Calculated properties

[DFT (r2SCAN)] BaInMg2Pt (No. 107): resistivity times mean free path along worst axis = 17.6 ×10⁻¹⁶ Ω m²
[DFT (r2SCAN)] Cu4GaNi4 (No. 139): resistivity times mean free path along worst axis = 12.1 ×10⁻¹⁶ Ω m²
[DFT (r2SCAN)] CuPdSe (No. 12): resistivity times mean free path along worst axis = 21.7 ×10⁻¹⁶ Ω m²
[DFT (r2SCAN)] ZrPt9In2 (P4/mmm): resistivity times mean free path along worst axis = 18.1 ×10⁻¹⁶ Ω m²
[DFT (r2SCAN)] AgPtRh (No. 129): resistivity times mean free path along worst axis = 15.4 ×10⁻¹⁶ Ω m²
[DFT (r2SCAN)] AlMg5Zn2 (No. 194): resistivity times mean free path along worst axis = 22.5 ×10⁻¹⁶ Ω m²
[DFT (r2SCAN)] Si3Zr5 (No. 140): resistivity times mean free path along worst axis = 24.9 ×10⁻¹⁶ Ω m²
[DFT (r2SCAN)] AgAu3Sr2 (No. 8): resistivity times mean free path along worst axis = 28.1 ×10⁻¹⁶ Ω m²
[DFT (r2SCAN)] Cu3Ge5Sr2 (No. 72): resistivity times mean free path along worst axis = 35.4 ×10⁻¹⁶ Ω m²
[DFT (r2SCAN)] LaMnAs2 (I4/mmm): resistivity times mean free path along worst axis = 74.4 ×10⁻¹⁶ Ω m²
[r2SCAN+U] MgNiO12P3Ti (No. 161): resistivity times mean free path along worst axis = 122 ×10⁻¹⁶ Ω m², spin polarisation of current = 100 %
[DFT (r2SCAN)] Ga2Rh5Sb (No. 55): resistivity times mean free path along worst axis = 23.5 ×10⁻¹⁶ Ω m², spin polarisation of current = 2 %
[DFT (r2SCAN)] Au3Pd12Pt (No. 123): resistivity times mean free path along worst axis = 11.0 ×10⁻¹⁶ Ω m², spin polarisation of current = 25 %
[DFT (r2SCAN)] PdSnU (No. 194): resistivity times mean free path along worst axis = 48.7 ×10⁻¹⁶ Ω m²
[DFT (r2SCAN)] GaSr2Zn7 (No. 115): resistivity times mean free path along worst axis = 20.7 ×10⁻¹⁶ Ω m²
[DFT (r2SCAN)] BaZnIn2Ge (Imm2): resistivity times mean free path along worst axis = 43.0 ×10⁻¹⁶ Ω m²
[DFT (r2SCAN)] Pt4YZn8 (No. 139): resistivity times mean free path along worst axis = 16.4 ×10⁻¹⁶ Ω m²
[DFT (r2SCAN)] Cr11NiS16 (No. 2): resistivity times mean free path along worst axis = 154 ×10⁻¹⁶ Ω m², spin polarisation of current = 100 %
[DFT (r2SCAN)] InMn2Zn (No. 123): resistivity times mean free path along worst axis = 36.8 ×10⁻¹⁶ Ω m²
[DFT (r2SCAN)] Ir3Si2Sr3 (No. 62): resistivity times mean free path along worst axis = 65.3 ×10⁻¹⁶ Ω m²
[DFT (r2SCAN)] Cu2La2Zn (No. 15): resistivity times mean free path along worst axis = 23.9 ×10⁻¹⁶ Ω m²
[DFT (r2SCAN)] ordered Hf1.5Ti1.5In (No. 47): resistivity times mean free path along worst axis = 24.0 ×10⁻¹⁶ Ω m², spin polarisation of current = 2 %
[DFT (r2SCAN)] Pd3Pt2Ta2 (No. 12): resistivity times mean free path along worst axis = 30.2 ×10⁻¹⁶ Ω m²
[DFT (r2SCAN)] AuBa2In4Zn3 (No. 115): resistivity times mean free path along worst axis = 26.0 ×10⁻¹⁶ Ω m²
[DFT (r2SCAN)] Ca2Ge4IrPd3 (No. 115): resistivity times mean free path along worst axis = 98.0 ×10⁻¹⁶ Ω m²
[DFT (r2SCAN)] CrNbNi (No. 38): resistivity times mean free path along worst axis = 20.7 ×10⁻¹⁶ Ω m², spin polarisation of current = 20 %
[DFT (r2SCAN)] AuCu5Ga2 (No. 139): resistivity times mean free path along worst axis = 8.45 ×10⁻¹⁶ Ω m²
[DFT (r2SCAN)] Hf8C3N3S2 (P-3m1): resistivity times mean free path along worst axis = 38.9 ×10⁻¹⁶ Ω m²
[DFT (r2SCAN)] S3Sc6Se2Si (No. 12): resistivity times mean free path along worst axis = 20.8 ×10⁻¹⁶ Ω m²
[DFT (r2SCAN)] Fe2V3 (No. 123): resistivity times mean free path along worst axis = 15.8 ×10⁻¹⁶ Ω m², spin polarisation of current = 14 %
[DFT (r2SCAN)] CoHf4Zn3 (No. 123): resistivity times mean free path along worst axis = 32.0 ×10⁻¹⁶ Ω m², spin polarisation of current = 11 %
[DFT (r2SCAN)] AuNi8Sc3 (No. 160): resistivity times mean free path along worst axis = 15.1 ×10⁻¹⁶ Ω m², spin polarisation of current = -11 %